Computed values

[SevenNet-l3i5 (machine-learned potential)] YCaTeSe in No. 160, neutral Y(Te), 28-atom cell, μi = μi(pure element): formation energy = 5.53 eV
[HSE06] strontium tellurate in No. 13, (010) surface, film 12.1 angstroms in thickness: surface energy = 0.40 J/m²
[r2SCAN] VZrGe in No. 139, Hf(V), 1/10 substitution: substitution energy = 0.11 eV
[r2SCAN] Al3Au7La2 in No. 10, neutral v(Au) (site 5 of 5), supercell of 24 atoms: density of states within about 0.4 eV of the Fermi level = 0.459 states/eV per atom
[r2SCAN] Zn4Ag in No. 71: volume = 14.8 Å³ per atom
[r2SCAN] ZrHf2Sc3N6 in No. 12, (010) surface, film 9.5 angstroms in thickness: mean distance to the nearest neighbour = 2.169 Å, distance between the film's outermost nuclei = 7.861 Å, shortest distance between two atoms = 2.124 Å
[r2SCAN] Fe3As in No. 194, (0001) surface, film 6.3 angstroms in thickness: work function = 4.53 eV
[HSE06] AuY in No. 63, (100) surface, film 7.4 angstroms in thickness (remark: doubtful: it includes the strain energy of another functional's geometry): surface energy = 1.15 J/m²